formula, symmetry, theory, transverse speed of sound in a polycrystal [km/s], elastic Debye temperature [K]
triclinic Ag1 Br3 Cl3 Na2 Tl1, P1, DFT-PBEsol, 1.097, 123.6